compound & theory & remark & energy change of the surface reaction, each species adsorbed on its own [eV] \\
\hline
step AlCl(ad) + H(ad) → HCl(ad) + Al(ad) on the Mo (110) facet & optB88-vdW//rev-vdW-DF2 & this method puts whole depositions too far uphill & 2.16 \\